Relaxed structures from a DFT study of interstitial O near the interface of amorphous HfO2 on amorphous InGaZn4O7

They can include metastable forms and reference structures, such as a clean host or a free molecule. Learned potentials proposed many of the starting structures, and made any amorphous part.

A periodic cell (Ga22Hf80In22O315Zn88, charge -1, net moment 1 μB), relaxed in HSE06:
527
Lattice="11 11 0 -11 11 0 0 0 26.5684" pbc="T T T"
O 4.396 8.585 0.088
O -6.694 8.543 0.208
O -2.517 13.483 0.265
O -0.046 7.078 0.548
O -0.057 18.056 0.534
O 2.963 6.438 0.639
O 2.921 17.41 0.655
O -1.265 9.453 0.832
In 1.643 13.453 0.839
In 1.45 2.485 0.859
O 6.755 8.906 0.939
O -1.301 20.434 0.875
O -4.335 8.843 1.035
Zn 0.189 10.76 1.044
Zn 0.12 21.754 1.02
Zn -3.657 7.01 1.125
Zn -3.673 18.044 1.101
O -4.867 5.489 1.321
O -4.82 16.45 1.3
Zn 2.887 8.335 1.415
Zn -5.704 12.734 1.395
Zn 5.891 12.774 1.431
O 1.301 4.451 1.471
Zn -8.236 8.273 1.485
O 1.904 9.941 1.473
O 5.201 10.954 1.461
O 1.287 15.407 1.451
O -9.243 9.866 1.567
In 7.971 10.459 1.562
O -5.998 10.888 1.596
In -3.03 10.278 1.73
Zn 4.432 5.957 1.944
Ga -1.72 13.332 1.923
O -0.136 1.552 2.02
O 0.018 12.611 1.951
Zn 4.393 16.978 2.002
Zn -0.834 7.879 2.189
Zn 3.373 11.01 2.186
Zn -0.83 18.853 2.178
Zn -7.839 10.944 2.302
O 7.821 12.397 2.255
O -8.359 12.843 2.477
O 2.727 12.813 2.478
Zn -5.554 9.016 2.61
Zn 5.522 9.147 2.557
O -5.623 14.132 2.611
O 5.414 14.182 2.621
O -2.106 4.096 2.693
Zn -4.088 4.338 2.718
O -2.131 14.914 2.736
Zn -4.069 15.244 2.663
Ga -1.711 2.333 2.757
O -2.574 7.199 2.773
O 4.254 7.727 2.83
O -2.558 18.119 2.767
O -6.896 7.735 2.927
O -2.402 11.862 2.855
Zn 1.458 5.172 3.214
Zn 1.464 16.087 3.212
O 3.46 5.37 3.61
O 7.118 9.919 3.57
O 3.455 16.349 3.631
Zn 0.956 1.829 3.738
O 0.122 6.52 3.667
O -4.11 9.831 3.672
Zn 0.984 12.76 3.712
O 0.101 17.438 3.657
In -7.287 14.197 3.8
In 3.744 14.163 3.773
O -0.804 9.182 3.888
O 4.195 10.357 3.937
O -0.779 20.104 3.934
In -1.963 5.699 4.129
O -7.122 10.562 4.11
In -1.947 16.559 4.106
Zn 8.205 8.535 4.349
O 1.698 3.514 4.44
Zn -1.366 11.11 4.38
Zn 5.874 11.213 4.425
O 1.735 14.488 4.419
O -1.064 1.848 4.492
Zn -5.319 11.142 4.479
O -3.91 4.85 4.634
Ga 3.647 7.026 4.553
O 2.223 8.311 4.583
Zn -2.801 8.707 4.582
O -3.934 15.824 4.578
O 2.127 19.308 4.639
Ga 0.4 8.028 4.733
Zn 10.09 10.895 4.716
Ga 3.539 17.957 4.681
Ga 0.351 18.878 4.795
O 1.641 11.291 4.999
Ga 2.884 9.977 5.138
O -9.789 11.276 5.122
O -0.504 12.666 5.104
O 5.03 13.021 5.054
O -6 13.058 5.071
Ga -8.357 9.975 5.254
Zn -4.6 14.317 5.504
Zn 6.353 14.343 5.513
O -2.747 7.15 5.695
O -5.988 7.364 5.717
O 5.067 7.362 5.666
O -2.723 18.114 5.652
Zn 1.029 4.679 5.926
O -0.962 4.944 5.855
Zn 1.083 15.591 5.938
O -0.954 15.911 5.874
O -2.254 10.352 6.012
Zn -4.48 17.101 6.037
Zn -1.447 3.049 6.088
Zn -4.502 6.127 6.08
O 8.9 10.453 6.157
Zn -1.364 14.017 6.208
O 2.388 17.061 6.236
O 2.367 6.053 6.301
O 6.013 10.849 6.409
Ga 0.995 12.312 6.428
O 0.064 7.948 6.535
O -5.08 10.818 6.459
O 0.06 18.902 6.608
Ga 1.154 1.314 6.681
Zn 5.382 8.956 6.745
O -3.237 13.386 6.741
Zn -6.364 12.316 6.809
Zn 4.587 12.27 6.776
O 7.766 13.429 6.755
O 0.442 2.964 6.932
Zn -5.728 8.919 6.851
O 3.375 9.47 6.883
Ga -3.377 11.471 6.939
O -5.63 15.5 6.889
O 5.349 15.508 6.893
O -7.782 9.445 6.952
Ga 7.671 11.527 6.974
O 0.58 14.03 7.065
Zn -0.874 9.591 7.239
In -1.534 6.564 7.323
In -1.542 17.518 7.317
O -8.173 12.089 7.418
O 2.763 12.132 7.392
Zn -0.856 20.547 7.364
Zn 3.715 5.293 7.495
Zn 1.996 7.665 7.513
Zn 3.707 16.308 7.507
Zn 1.995 18.66 7.58
O 0.083 11.257 7.665
O 0.135 0.241 7.768
O -3.367 5.521 8.007
O -3.355 16.499 8.017
O -4.722 8.329 8.431
O 6.335 8.331 8.362
Ga 2.646 10.499 8.412
In -4.421 14.653 8.435
In 6.566 14.677 8.435
Ga -8.359 10.438 8.536
O -5.77 13.025 8.535
O 5.217 13.044 8.488
Zn 0.64 3.885 8.72
O -0.32 5.574 8.729
O -1.622 8.417 8.697
O -3.308 11.245 8.743
O -1.666 19.387 8.749
O 1.506 9.085 8.814
O 7.682 11.275 8.779
Zn 0.657 14.912 8.79
O -0.311 16.607 8.767
O 3.497 17.89 8.793
O 2.608 4.141 8.909
O 3.507 6.885 8.854
O 1.461 20.054 8.936
O 2.623 15.182 8.973
Zn 3.261 13.341 9.157
Zn -7.685 13.355 9.24
Zn 4.605 8.381 9.444
Ga 0.238 11.943 9.365
Ga 0.253 0.918 9.482
In -4.252 6.5 9.608
O 4.172 10.276 9.583
Zn -5.246 11.512 9.616
Zn 5.709 11.566 9.606
In -4.265 17.464 9.607
Zn -6.428 8.313 9.686
O -6.813 10.245 9.651
O -0.303 2.593 9.824
In -3.287 9.348 9.818
In 7.644 9.359 9.814
O 2.016 11.785 9.836
O -0.364 13.586 9.817
O -8.945 11.792 9.856
O -5.646 15.9 10.034
O 5.369 15.95 10.067
In -0.065 8.958 10.203
In -0.162 19.921 10.25
In 3.304 5.52 10.448
O -0.872 10.897 10.357
O 10.112 10.874 10.406
Zn -2.696 12.357 10.413
O -3.621 14.12 10.407
O 7.345 14.136 10.414
Ga -0.709 5.944 10.462
Zn 8.222 12.362 10.454
In 3.328 16.56 10.453
Ga -0.743 16.935 10.489
O 6.036 7.99 10.846
O -2.554 6.134 10.867
O -4.777 8.048 10.938
O -2.587 17.117 10.903
O 0.539 7.16 11.023
O 4.035 13.13 11.03
O -4.058 11.012 11.094
O 6.854 11.007 11.096
O -6.927 13.113 11.07
O 0.435 18.175 11.147
Zn -5.418 14.357 11.363
Zn 5.54 14.371 11.361
O -2.003 8.873 11.473
O 8.878 8.892 11.492
In 3.317 11.004 11.511
Zn -2.578 4.291 11.617
O -7.268 7.327 11.621
In -7.648 11.027 11.57
Zn -2.558 15.259 11.633
O -0.572 4.583 11.714
O -0.539 15.561 11.719
Zn -0.244 2.652 11.777
Zn -0.236 13.611 11.762
O 1.6 9.838 11.95
O -9.392 9.931 12.014
O 2.297 4.627 12.074
O 3.694 6.914 12.086
Zn 2.017 19.064 12.12
Zn 2.032 7.98 12.155
Zn -1.522 10.62 12.225
Zn 9.44 10.63 12.248
O 2.409 15.734 12.167
O -1.907 12.599 12.308
O 9.075 12.61 12.287
Zn -8.256 13.708 12.42
Zn 2.739 13.718 12.387
Zn -2.725 7.413 12.516
Ga -5.823 8.031 12.593
Ga 5.157 7.954 12.554
O 4.692 9.733 12.571
O -6.237 9.834 12.644
Zn -2.702 18.397 12.556
Zn -4.56 10.824 12.948
Zn 6.345 10.791 12.944
O 1.01 1.899 12.995
O 1.033 12.87 12.977
Zn 0.569 5.459 13.075
Zn 0.603 16.494 13.063
O -5.846 15.034 13.162
O 5.151 15.011 13.194
O -4.48 7.034 13.426
O 6.53 7.044 13.418
O 3.758 11.936 13.447
O -2.813 4.113 13.543
O -7.308 12.002 13.491
Zn 3.499 5.156 13.6
O -2.802 15.119 13.56
Zn -9.937 10.907 13.725
Zn 1.058 10.876 13.689
O 1.47 18.173 13.748
O 1.368 7.147 13.771
O -4.446 12.645 13.797
O 6.548 12.618 13.803
Zn 3.495 15.986 13.812
O -1.488 6.69 13.891
O -0.794 9.994 13.899
Ga -2.716 13.29 13.863
Ga 8.267 13.288 13.853
O -1.43 17.689 13.881
O -0.788 20.983 13.879
Zn -4.494 5.1 13.96
Zn -4.501 16.098 13.979
Zn -0.276 8.134 14.334
O -3.814 9.594 14.293
O 7.155 9.604 14.286
Zn -0.214 19.14 14.306
O 2.958 3.259 14.423
O 2.939 14.151 14.405
O -0.068 4.303 14.648
Zn -6.906 10.312 14.619
Zn 4.073 10.26 14.592
O -0.045 15.309 14.632
O -6.491 8.173 14.657
O 4.509 8.222 14.738
Hf 4.811 13.21 14.694
Hf -6.188 13.269 14.677
O 2.184 9.745 14.902
O -8.777 9.77 14.949
Hf 1.141 2.729 14.989
Hf 1.107 13.694 15.005
O 9.298 12.531 15.169
O -1.689 12.559 15.196
Hf -1.704 16.282 15.34
Hf -1.724 5.287 15.352
O 3.1 5.793 15.421
Hf 2.562 7.741 15.418
Hf -2.253 10.335 15.394
Hf 8.74 10.336 15.364
Hf 2.596 18.74 15.431
Hf -4.488 7.852 15.53
Hf 6.499 7.861 15.521
O 3.067 16.765 15.518
O -3.738 5.899 15.612
O -10.026 11.893 15.608
O 0.953 11.854 15.594
O -3.722 16.923 15.606
O -6.206 11.728 16.025
O 4.777 11.681 16.03
O -5.888 14.815 16.011
O 5.06 14.772 16.041
O -2.538 8.362 16.146
O 0.655 18.967 16.134
O -2.528 19.371 16.108
O -2.805 3.767 16.213
O 0.63 7.977 16.168
O -2.802 14.799 16.232
O -3.439 11.467 16.575
O 7.55 11.456 16.561
O -0.742 21.023 16.608
O -0.765 10.017 16.664
O 1.828 3.342 16.821
O 1.859 14.289 16.805
Hf -9.682 10.302 16.872
Hf 1.299 10.279 16.87
O -5.602 6.588 17.023
O 5.372 6.565 17.008
O -5.16 9.127 16.978
O 5.878 9.095 17.019
Hf 3.385 4.658 17.088
O -1.176 6.049 17.134
O -1.157 17.062 17.117
O -8.085 8.755 17.22
O 2.894 8.77 17.194
Hf -2.258 13.107 17.219
Hf 8.745 13.076 17.199
Hf 3.38 15.617 17.188
Hf -4.404 4.693 17.36
Hf -4.41 15.713 17.36
Hf -0.904 19.073 17.435
Hf -0.908 8.05 17.495
Hf -5.135 11.091 17.682
Hf 5.858 11.059 17.676
O -0.688 14.534 17.927
O -0.761 3.52 18.04
O -9.06 11.725 18.084
O 1.928 11.705 18.071
Hf -6.5 7.931 18.21
Hf 4.466 7.92 18.185
O -0.86 1.039 18.302
O 2.965 6.224 18.307
O -0.867 12.07 18.331
O -3.824 13.817 18.262
O 7.235 13.808 18.298
O 3.023 17.229 18.38
Hf 0.892 2.321 18.516
Hf 0.904 13.309 18.518
O 4.902 15.235 18.515
O -6.141 15.251 18.467
O 0.328 20.404 18.633
O -3.326 5.731 18.706
O 0.318 9.412 18.673
O -3.301 16.794 18.72
O -2.234 19.642 18.916
O -2.242 8.667 18.976
O -6.223 9.874 18.999
O 4.73 9.866 18.968
O 7.482 11.233 19.027
O -3.51 11.262 19.052
Hf -1.407 16.095 19.128
O 2.288 3.796 19.232
Hf -1.47 5.094 19.183
O -5.92 12.468 19.218
O 5.099 12.467 19.222
O 2.336 14.8 19.198
O 0.298 6.875 19.347
O 0.359 17.878 19.354
Hf -1.618 10.618 19.581
Hf 9.358 10.592 19.565
O 5.637 7.4 19.822
O -5.322 7.46 19.881
Hf 1.843 5.676 20.077
Hf -6.836 14.214 20.054
Hf 4.195 14.21 20.107
O -2.246 14.528 20.126
Hf 1.874 16.672 20.11
Hf -3.78 12.987 20.313
Hf 7.2 12.955 20.294
Hf -3.332 18.648 20.274
O -2.359 3.604 20.353
Hf -3.325 7.768 20.405
Hf 1.056 8.756 20.396
Hf 1.07 19.744 20.357
O 0.607 1.995 20.52
O 2.397 10.296 20.549
O 0.631 12.982 20.518
O 2.758 7.565 20.611
O -8.593 10.293 20.553
Hf 4.36 10.945 20.562
Hf -6.635 10.967 20.579
O -0.079 4.674 20.731
O -0.05 15.669 20.702
O 2.772 18.576 20.67
O 8.974 12.098 20.842
O -2.045 6.398 20.933
O -2.012 12.065 20.892
O -2.018 17.345 20.898
O -5.118 14.427 21.029
O -0.12 21.32 21.041
O -0.115 10.333 21.095
O 5.911 14.386 21.113
O 3.572 4.995 21.163
O 3.336 12.64 21.179
O -7.686 12.655 21.169
O 3.589 15.964 21.186
O 8.366 9.48 21.283
O -2.647 9.553 21.366
O 6.167 11.493 21.431
O -4.853 11.553 21.497
Hf -1.02 2.722 21.579
Hf -1.033 13.734 21.555
Hf -6.29 7.442 21.707
Hf 4.691 7.367 21.658
Hf -9.436 11.694 21.8
Hf 1.58 11.688 21.817
O 4.729 9.416 21.89
O -6.306 9.488 21.977
O -0.054 18.955 22.049
O 6.723 7.948 22.134
O -0.062 7.986 22.084
O -4.305 8.059 22.242
O 1.403 5.937 22.297
O 1.415 16.919 22.302
Hf -0.764 5.884 22.446
O -3.053 13.713 22.378
Hf -0.769 16.87 22.438
O -5.224 5.902 22.627
O 5.74 5.865 22.638
Hf 6.63 10.004 22.694
O 7.894 13.542 22.662
Hf -4.42 10.134 22.848
Hf -1.098 20.832 22.844
O -0.144 1.145 22.944
Hf -1.186 9.978 22.901
Hf -4.445 15.045 22.886
O 1.766 3.27 23.014
O -9.415 9.698 22.985
O 1.728 9.702 22.996
O -0.142 12.146 22.961
O 1.809 14.286 22.97
Hf 6.582 15.082 22.953
Hf 2.987 4.701 23.121
Hf 3.027 15.716 23.144
O -0.69 3.934 23.195
O -0.662 14.926 23.179
O 3.552 7.219 23.345
O -2.708 5.519 23.445
O -2.699 16.489 23.408
O 3.558 18.192 23.362
Hf 1.528 18.677 23.444
Hf 1.517 7.711 23.458
O 8.307 10.88 23.527
O -6.382 14.436 23.573
O 4.671 14.494 23.625
O -2.756 11.002 23.719
O -8.622 11.957 23.743
O 2.375 12.004 23.764
O -2.172 19.265 23.79
O -2.227 8.371 23.857
Hf -3.894 7.094 24.129
Hf -3.886 18.048 24.079
O 5.762 11.592 24.207
O -5.222 11.597 24.337
Hf 0.655 13.475 24.45
Hf 0.554 2.456 24.486
O -0.055 6.708 24.464
O 6.081 8.871 24.471
O -0.041 17.705 24.454
O -5.029 8.865 24.575
Hf 7.774 12.481 24.641
O -0.17 9.641 24.703
O -0.22 20.64 24.749
Hf -6.964 12.851 24.778
Hf 4.119 12.855 24.805
O -3.822 14.537 24.818
Zn -1.843 4.127 24.882
O 2.464 5.629 24.865
O 7.203 14.571 24.947
Zn -1.858 15.089 24.857
O 2.443 16.654 24.872
Hf -9.177 10.407 24.963
Hf 1.88 10.413 24.977
O -1.414 12.981 24.966
O -1.444 2.088 25.096
Hf -3.358 12.487 25.128
O 5.606 6.097 25.244
O 2.172 19.405 25.241
O -5.415 6.101 25.256
O 2.152 8.379 25.276
Hf -7.12 7.118 25.49
Hf 3.902 7.122 25.453
O 2.435 2.83 25.633
Hf -1.139 8.099 25.65
O 2.467 13.904 25.576
Hf -1.158 19.06 25.638
O 0.014 4.071 25.742
O -7.356 10.992 25.738
O 3.704 11.003 25.709
O -0.012 15.039 25.698
O -2.806 6.998 25.928
O -2.813 17.957 25.898
O 0.817 0.846 26.042
O 0.87 11.865 26.014
Hf 5.58 10.142 26.054
Hf -5.532 10.072 26.177
Zn -4.994 15.379 26.207
Zn 5.913 15.374 26.245
O 7.338 11.302 26.266
O -5.789 13.556 26.262
O 5.146 13.563 26.349
Hf 1.1 5.62 26.406
Hf 1.076 16.571 26.404
O -3.807 11.171 26.552
